- clean (111) facet of Cu, reaction Ru(dmpd)2 → Ru(dmpd)* + dmpd* (Ru(dmpd)2 = bis(2,4-dimethylpentadienyl)ruthenium) at a full inhibitor layer of aniline (bound by aniline → C6H6N* + ½ H2; 5.4 per nm²), 1.48 nm² cell, gas at 10 Pa: transition-state theory on optB88-vdW//r2SCAN+rVV10 (remark: not checked against measurements; a surface atom is drawn up, over an unknown barrier; from a constrained structure, not a true saddle; with estimated vibrations) activation energy for reaction out of the adsorbed state from the Arrhenius equation at 250 °C 2.97 eV, log10 of the rate constant from the adsorbed state in s⁻¹ at 250 °C -14.3, log10 of the reactive sticking coefficient at 250 °C -27.9
- bare Ru(0001), reaction Ru(tmm)(CO)3 → Ru(tmm)(CO)2* + CO* (Ru(tmm)(CO)3 = tricarbonyl(trimethylenemethane)ruthenium) at a full inhibitor layer of 1-octanethiol (bound by OctSH → C8H17S* + ½ H2; 5.7 per nm²), 1.57 nm² cell, gas at 10 Pa: transition-state theory on optB88-vdW//r2SCAN+rVV10 (remark: not checked against measurements; a higher saddle may lie on the way; an unconfirmed saddle; the inhibitors move aside, over an unknown barrier; with estimated vibrations) activation energy for reaction out of the adsorbed state from the Arrhenius equation at 250 °C 2.86 eV, log10 of the rate constant from the adsorbed state in s⁻¹ at 250 °C -15.1, log10 of the backward rate constant (s⁻¹) at 250 °C 9.5, log₁₀ of the forward reaction rate per surface site (s⁻¹) at 250 °C, back reaction ignored -25.5
- non-crystalline HfO2 with 6.7 surface OH groups per square nanometer, reaction Hf(NMe2)4 → HfC8H24N4(H)* (in which the surface's O-H bond parts, with what it took from the surface in brackets; Hf(NMe2)4 = tetrakis(dimethylamido)hafnium) at a full inhibitor layer of butyl(dimethylamino)dimethylsilane (bound by SiMe2(nBu)(NMe2) + H* → SiC6H15* + C2H7N; 2.5 per nm²), 1.19 nm² cell: HSE06-D3(BJ)//r2SCAN+rVV10 (remark: not checked against measurements; one patch of a glass that a learned potential made) ΔE‡ relative to the separated reactants 0.67 eV, activation energy Ea referenced to the adsorbed state 1.51 eV
- clean (110) facet of W, bis(cyclopentadienyl)dimethylhafnium adsorbed on a full inhibitor layer of butanethiol (bound by BuSH → C4H9S* + ½ H2; 6.1 per nm²), less one molecule per cell,, 1.48 nm² cell: transition-state theory on optB88-vdW//r2SCAN+rVV10 (remark: not checked against measurements; the reference layer relaxed to a lower form; with estimated vibrations) 150 °C rate constant for desorption as the intact molecule, as log10(k/s⁻¹) 9.9, 250 °C rate constant for desorption as the intact molecule, as log10(k/s⁻¹) 11.4, 350 °C rate constant for desorption as the intact molecule, as log10(k/s⁻¹) 12.4
- bare TiN(100), reaction [C3H3N2]* + Ru(EtCp)2 → EtCp* + [C3H3N2]Ru(EtCp)* (Ru(EtCp)2 = bis(ethylcyclopentadienyl)ruthenium) at a full inhibitor layer of imidazole (bound by imidazole → C3H3N2* + ½ H2; 3.9 per nm²), 1.78 nm² cell, gas at 10 Pa: transition-state theory on rev-vdW-DF2//r2SCAN+rVV10 (remark: not checked against measurements; from a constrained structure, not a true saddle; other bonds change too; with estimated vibrations) activation energy for reaction out of the adsorbed state from the Arrhenius equation at 250 °C 1.63 eV, log10 of the rate constant from the adsorbed state in s⁻¹ at 250 °C -2.2, log10 of the backward rate constant (s⁻¹) at 250 °C 1.1, log₁₀ of the forward reaction rate per surface site (s⁻¹) at 250 °C, back reaction ignored -9.5
- non-crystalline SiO2 with 4.1 surface OH groups per square nanometer, H2O adsorbed on a full inhibitor layer of butyltrihydroxysilane (bound by Si(nBu)(OH)3 + H* → SiC4H11O2* + H2O; 2.8 per nm²), 1.45 nm² cell, gas at 10 Pa: transition-state theory on HSE06-D3(BJ)//r2SCAN+rVV10 (remark: r2SCAN+rVV10 missed its lab check on layers' densities and losses; one patch of a glass that a learned potential made; the slab has a lower form) base-10 logarithm of the equilibrium fractional coverage of the intact adsorbate at 250 °C, without reactions -5.1
- (0001)-oriented β-Si3N4 surface functionalized with chlorine at 6.0 atoms/nm² and NH at 6.0 groups/nm², reaction HfCl4 → HfCl4 (which only trades Cl with the surface, and is left with no bond to it), 1.50 nm² cell: r2SCAN+rVV10 (remark: a product has no bond to the surface, and might desorb) Cl–Si bond length of the newly formed bond in the product 2.08 angstrom
- hydrogen-terminated silicon (110) surface with one H atom on each topmost Si, reaction Si-H* + Hf(MeCp)2Me(OMe) → Si-Hf(MeCp)2(OMe)* + CH4 (Hf(MeCp)2Me(OMe) = methoxo(methyl)bis(methylcyclopentadienyl)hafnium), 1.25 nm² cell, gas at 10 Pa: transition-state theory on HSE06-D3(BJ)//r2SCAN+rVV10 (remark: r2SCAN+rVV10 missed its lab check on sticking probabilities) log10 of the site-normalised net rate (s⁻¹) at 150 °C, parallel reactions not considered -11.6, log10 of the site-normalised net rate (s⁻¹) at 250 °C, parallel reactions not considered -9.9, log10 of the site-normalised net rate (s⁻¹) at 350 °C, parallel reactions not considered -8.7, log10 of the site-normalised net rate (s⁻¹) at 450 °C, parallel reactions not considered -7.8
- clean (0001) facet of Co, reaction Hf(NMe2)4 → Hf(NMe2)3* + NMe2* (Hf(NMe2)4 = tetrakis(dimethylamido)hafnium) at a full inhibitor layer of butanal (bound by butanal → C4H7O* + ½ H2; 6.1 per nm²), less one molecule per cell,, 1.47 nm² cell, gas at 10 Pa: transition-state theory on r2SCAN+rVV10 (remark: not checked against measurements; a structure isn't fully relaxed; from a constrained structure, not a true saddle; the final products' energy is unknown; the reference layer relaxed to a lower form; with estimated vibrations) log10 of the site-normalised net rate (s⁻¹) at 150 °C, parallel reactions not considered -49.0, log10 of the site-normalised net rate (s⁻¹) at 250 °C, parallel reactions not considered -40.7, log10 of the site-normalised net rate (s⁻¹) at 350 °C, parallel reactions not considered -35.0